DFT results

Within r2SCAN, AsCuPdSbSr [Cmme] is found to have a DOS near EF (about ±0.4 eV) of 0.421 states/eV per atom.
The (110) surface of Ta8Ru [I4/mmm] (20.7 Å film) was studied in MACE-MPA-0 (machine-learned potential), where its γ_surf equals 2.53 J m-2.
Within HSE06, a neutral Sb vacancy in a sheet of TiSbSe4 (36-atom cell, from the pure elements) (remark: doubtful: it includes the strain energy of another functional's geometry) is found to have a ΔEf of 1.57 eV.
Se substituting for Te (next to 3 Ca and 3 Sr) in SrCa2Te3 [P-3m1] (1 in 12) was studied in SevenNet-0 (machine-learned potential), where its substitutional energy equals -0.55 eV.
Within PET-MAD-S 1.6 (machine-learned potential), a Ti substitutional on Nb in Nb-Pt-Au compound Nb2Pt9Au [P4/mmm] (1 of 8 replaced) is found to have a substitutional energy of -1.04 eV.
Within N12, a neutral Ni vacancy in Rb2NiF4 [I4/mmm] (28-atom cell, from the pure elements) (remark: doubtful: it includes the strain energy of another functional's geometry) is found to have a ΔEf of 2.54 eV.
WMo8 [I4/mmm] was studied in r2SCAN, where its DOS near EF (about ±0.2 eV) equals 0.544 states/eV per atom.
The (101) face of Th2Ge (thorium germanide) [I4/mcm] (6.9 Å slab) was studied in r2SCAN, where its γ_surf equals 1.34 J m-2.
Within PET-MAD-S 1.6 (machine-learned potential), the (001) face of Nb-W-Mo compound Nb2W8Mo [C2/m] (20.5 Å slab) is found to have a γ_surf of 3.58 J m-2.
Within HSE06, a S substitutional on As in As2BK3 [C2/c] (1 of 8 replaced) is found to have a substitutional energy of -0.31 eV.
Neutral Mo on the Ni site (site 1 of 2) in D022 MoNi3 [I4/mmm] (supercell of 36 atoms) was studied in HSE06, where its DOS near EF (about ±0.4 eV) equals 0.539 states/eV per atom.
Hf substituting for Ta in Ta2PdSe6 [C2/m] (1 in 6) was studied in r2SCAN+D3(BJ), where its a equals 12.55 Å, its cell parameter along the b axis equals 3.402 Å, its c-axis length equals 10.52 Å, its ⟨dNN⟩ (dopant site, 7-fold coordination) equals 2.695 Å and its lattice volume change on a per-atom basis equals 0.943 %.
Within PBEsol, MnCo3 [R-3m] (remark: doubtful) is found to have a C13 of 93.12 GPa, a C33 of 465.8 GPa, a C44 of 120.2 GPa, a Poisson's ratio (Hill) of 0.230, a longitudinal wave speed cL in a polycrystal of 6.593 km/s and a speed of sound (shear waves, polycrystal) of 3.902 km/s.
An Al substitutional on In in wolframite InO4Ta [P2/c] (1 of 8 replaced) was studied in r2SCANh, where its computed largest energy gap near the Fermi level equals 5.154 eV and its computed ε(lowest unoccupied) − ε(highest occupied) equals 5.154 eV.
Within HSE06, the (101) face of Hf-Co-Pd compound Hf5Co4Pd [P4/mmm] (9.2 Å slab) (remark: doubtful: it includes the strain energy of another functional's geometry) is found to have a γ_surf of 2.46 J m-2.
A Si substitutional on P in CuH4O4P2 [P21/c] (x_Si = 12.5%) was studied in PBEsol+DMFT, where its largest long-lived d-shell local moment in the paramagnetic state equals 0.942 Bohr magnetons and its largest instantaneous d-shell moment m_inst equals 0.977 Bohr magnetons.
the La-Pt-Au compound LaPt2Au2 [Immm] was studied in PBEsol, where its bulk modulus K equals 141 GPa.
A Cd substitutional on Zr in GeO4Zr [I41/a] (1 of 4 replaced) was studied in LDA, where its total spin moment ms of the cell equals 2 Bohr magnetons and its largest local magnetic moment (spin contribution) equals 0.262 Bohr magnetons.
Within HSE06, Ag3Cu [P4/nmm] is found to have a DOS near EF (about ±0.4 eV) of 0.257 states/eV per atom.
Within r2SCAN+rVV10, the (001) face of CaNi4Si6 (calcium nickel silicide) [I-42m] (4.2 Å slab) is found to have a γ_surf of 1.76 J m-2.
Cs3TlGa2O6 (cesium thallium gallium oxide) [C2/m] was studied in SevenNet-0 (machine-learned potential), where its ΔEf equals -1.24 eV/atom.
Within r2SCAN, SrCuGaSi2 (strontium copper gallium silicide) [I-4m2] is found to have an a of 4.288 Å and a c-axis length of 10.02 Å.
The (100) surface of Zr3Cr2N5 [C2/m] (4.4 Å film) was studied in HSE06, where its DOS near EF (about ±0.2 eV) equals 0.188 states/eV per atom, its spin polarization P close to the Fermi level equals -69.17 % and its largest local magnetic moment (spin contribution) equals 2.472 Bohr magnetons.
Within vdW-DF2, a Bi substitutional on Po in PoY [Fm-3m] (x_Bi = 12.5%) is found to have a DOS near EF (about ±0.4 eV) of 0.654 states/eV per atom.
Within HSE06+D3(BJ), a Bi substitutional on Sb in SbSe2 [C2/m] (1 of 12 replaced) is found to have a computed largest energy gap near the Fermi level of 1.234 eV and a computed ε(lowest unoccupied) − ε(highest occupied) of 1.234 eV.
In10AlGaP12 [Cm] was studied in MVS, where its computed E_gap equals 1.97 eV.
Within SOGGA, an In substitutional on Ga (site 3 of 4) in Al3AsGa4Sb6 [Cm] (1 of 12 replaced) (remark: doubtful: it includes the strain energy of another functional's geometry) is found to have a substitutional energy of 0.21 eV.
Within LDA, Zr3Co4Ge2Si2 [Immm] is found to have a DOS near EF (about ±0.4 eV) of 0.714 states/eV per atom.
Within HSE06, neutral As on the Ge site in AgAsGeO5 [C2/c] (supercell of 32 atoms) is found to have a computed ε(lowest unoccupied) − ε(highest occupied) of 0.000 eV.
Within PET-MAD-S 1.6+D3(BJ) (machine-learned potential), Ba2SeH2 [I4/mmm] is found to have a bulk modulus K of 35 GPa.
MgCdZn4S6 (magnesium cadmium zinc sulfide) [R3] was studied in HISS, where its computed largest energy gap near the Fermi level equals 3.812 eV and its computed ε(lowest unoccupied) − ε(highest occupied) equals 3.812 eV.
The neutral B interstitial in Ti-Ir compound Ti3Ir [Fm-3m] (supercell of 32 atoms) was studied in r2SCAN, where its maximum host-atom displacement Δr_max equals 0.506 Å.